Simulation summary

We ran HSE06 ΔSCF on r2SCAN geometries on O on N's site next to Zr on Al's site in wurtzite AlN (space group P63mc) (charge -2, atom: O with 3 Al at 1.79 to 1.98 Å, 1 Zr at 2.10 Å and 1 N at 2.30 Å, part of the defect) (remark: such values missed their lab check) and found that its O 1s BE shift referenced to the oxygen-on-nitrogen defect with charge +1 is -4.28 eV.
When the reaction NiO(tmeda)* → NiO* + tmeda* on Ni(111) (tmeda: tetramethylethylenediamine) is calculated with r2SCAN+rVV10//rev-vdW-DF2 (remark: this method puts whole depositions too far uphill), the reaction energy with each species adsorbed separately is 1.05 eV.
We ran ωB97M-V/SMD//B3LYP-D4 on the second intermediate in the aqueous cleavage of the Si-N bond of SiCl(OH)2-NHSiH3 (a cluster model of nitride with leftover Cl) by water (helped by NH3) (3 further explicit waters, etchant at 1 mol/L, associative path; at this point: adduct) and found that its Si-N Wiberg bond order (bond to the leaving group) is 0.47, its IAO charge on the central Si atom is 1.76 e and its intrinsic atomic orbital (IAO) charge of the departing nitrogen is -0.95 e.
When a single manganese atom on the (0001) face of osmium is calculated with RPBE (remark: the same calculation in r2SCAN+rVV10 missed its lab check on barriers), the adatom migration barrier for hopping in the most favourable direction is 0.206 eV.
When gaseous AlClI (name: chloroiodoaluminium) is calculated with binary-encounter-Bethe (BEB) theory on G0W0 levels//ωB97X-D3(BJ) (remark: not checked against measurements), the total electron impact ionisation cross-section at 70 eV is 12.0 Å², the total electron impact ionisation cross-section at 100 eV is 11.0 Å², the total electron impact ionisation cross-section at 200 eV is 7.98 Å², the total electron impact ionisation cross-section at 500 eV is 4.37 Å² and the total electron impact ionisation cross-section at 1000 eV is 2.57 Å².
When a Zn atom (bonded to 4 O at 1.89 to 2.12 Å) in amorphous oxide with a metal composition of In:Ga:Zn = 5:1:3 (quenched, defect-free, sample ID 5) is calculated with r²SCAN (remark: such values missed their lab check; a learned potential made the glass; the sign means little, as η is near 1), the C_Q (e²qQ/h) of ⁶⁷Zn is 22.9 MHz and the EFG tensor asymmetry is 0.99.
When an Ag substitutional on Ga in rhombohedral indium gallium zinc oxide (space group R3m, #160) (ordered structure, neutral charge state, defect concentration 1×10²⁰ cm⁻³) is calculated with r2SCAN + T-matrix and Boltzmann transport (remark: this method missed its lab check; the real, disordered material conducts heat much less well), the average defect scattering rate of 0.5 THz phonons from the force-constant difference alone is 0.023 ns⁻¹, the average defect scattering rate of 1 THz phonons from the force-constant difference alone is 0.34 ns⁻¹, the average defect scattering rate of 1.5 THz phonons from the force-constant difference alone is 2.0 ns⁻¹, the average defect scattering rate of 2 THz phonons from the force-constant difference alone is 14 ns⁻¹, the average defect scattering rate of 3 THz phonons from the force-constant difference alone is 60 ns⁻¹ and the average defect scattering rate of 4 THz phonons from the force-constant difference alone is 51 ns⁻¹.
When the reaction 1/2 I2(g) → I(surface) on initially bare Si(111), with adatoms and rest atoms (2×2), after adsorbing 11.7 I per nm² (1.53 nm² cell) is calculated with r2SCAN+rVV10 (remark: this method missed its lab check on metals; a rebuilt layer, which a real surface needn't reach), the coverage-averaged reaction energy, 0 → this coverage is -1.16 eV and the average reaction energy from 10.4 per nm² to this coverage is -0.14 eV.
When a Ga atom (bonded to 4 O; 2.70 Å from the defect) at interstitial H (charge +1; as a hydroxyl; nearest metals Ga at 2.4 Å, Ga at 2.5 Å, In at 2.6 Å, Ga at 2.7 Å and In at 3.0 Å) in amorphous In-Ga-Zn oxide (In:Ga:Zn = 1:2:1) is calculated with HSE06 on r2SCAN geometries (remark: such values missed their lab check; a learned potential made the glass), the ⁷¹Ga QCC (C_Q) is -18.2 MHz.
We ran harmonic transition-state theory on optB88-vdW//rev-vdW-DF2 on the reaction Al(Me-amd)(C2H5)2* → Al(C2H5)2* + Me-amd* on Al/Cu-terminated η2-CuAl(001) (axes b < c < a) (Me-amd: N,N'-dimethylacetamidinate) (remark: the same calculation in rev-vdW-DF2 missed its lab check on barriers) and found that its log10 of the forward rate constant in s⁻¹ at 200 °C is 8.9, its log10 of the forward rate constant in s⁻¹ at 300 °C is 9.7, its log10 of the forward rate constant in s⁻¹ at 400 °C is 10.3, its log10(k_rev/s⁻¹) at 300 °C, per site at unit coverages is 7.1 and its log10 of the probability of reaction per surface impingement from the gas at 300 °C is 0.0.
When an In atom (bonded to 5 O; 3.78 Å from the defect) at interstitial H (charge +1; as a hydroxyl; nearest metals In at 2.5 Å, In at 2.7 Å, In at 2.9 Å, In at 3.2 Å and In at 3.3 Å) in amorphous In-Ga-O with In:Ga = 3:1 is calculated with r²SCAN (remark: not checked against measurements; a learned potential made the glass; without the cell's charged background, about 0.2 eV higher per unit of positive charge; with the core hole its sign may differ), the ΔEB(In 1s, initial state) with respect to the pristine-film In average is -0.08 eV and the ΔEB(In 1s, initial state) with respect to the same site in the defect-free cell is -0.05 eV.
We ran r2SCAN on HSE06 geometries on the Ca–Ge complex (Ca_{Al}–Ge_{Al}) in alpha-aluminium oxide (charge +2, spin 1, about C1 symmetry, nucleus: Ge with 6 O at 1.87 to 1.93 Å, part of the defect, 5.3 Å from the atom with the most spin) (remark: the isotropic part lacks core polarization) and found that its isotropic ⁷³Ge hyperfine constant is 0.25 MHz and its anisotropic ⁷³Ge hyperfine coupling constant b (A∥ = a + 2b) is -0.02 MHz.
We ran optB88-vdW//rev-vdW-DF2 on the reaction Ir(CH2CHCH2)(CO)3* → Ir(CO)3* + CH2CHCH2* on Ir(211) precovered with 7.7 NH per nm² (1.82 nm² cell) (remark: the same calculation in rev-vdW-DF2 missed its lab check on clean surfaces' barriers; the barrier may be far too high, as the path may not begin at the reactant's lowest pose) and found that its transition-state energy relative to the gas-phase reactant is -1.80 eV and its change in transition-state energy from the clean surface, with both energies relative to the gas is 1.81 eV.
When an Ag substitutional on Ta in hexagonal tantalum diboride (space group P6/mmm, #191) is calculated with RPBE on r2SCAN geometries (remark: not checked against measurements), the Ag impurity formation energy, referenced to bulk Ag and bulk Ta is 3.88 eV.
We ran r2SCAN+rVV10 on W at the coincidence interface of Cu(111) with two sheets of graphene (solute density one per 0.66 nm², 12:13 coincidence cell, 16.1° rotation, graphene strained by -1.5% and -1.5%) (remark: not checked against measurements; an idealized interface, with no sites tried inside the graphene) and found that its E_seg,FS (solute, bulk Cu substitutional site to Cu fracture surface, negative if bound) is 0.02 eV.
When orthorhombic nickel germanide (space group Pnma, #62) (MnP prototype, b < a < c setting, [100] tensile loading, other stresses relaxed to zero) is calculated with r²SCAN, the bond length d of the most stretched Ni–Ni pair at a tensile strain of 12.5% is 3.075 Å, the bond length d of the most stretched Ni–Ni pair at a tensile strain of 15% is 3.140 Å, the bond length d of the most stretched Ni–Ni pair at a tensile strain of 17.5% is 3.204 Å, the bond length d of the most stretched Ni–Ni pair at a tensile strain of 20% is 3.267 Å, the bond length d of the most stretched Ni–Ni pair at a tensile strain of 22.5% is 3.329 Å and the bond length d of the most stretched Ni–Ni pair at a tensile strain of 24% is 3.366 Å.